First-principles data

Task: estimate the HSE06+D3(BJ) result for Hf3Se2 in I4/mmm.
Answer: second-order elastic constant C33 104.6 GPa, second-order elastic constant C44 70.15 GPa and Voigt-Reuss-Hill Poisson ratio ν_VRH 0.200

Q: What does LDA give for the lanthanum yttrium phosphide LaYP₂ in P4/mmm?
A: The ΔEf is -1.59 eV/atom.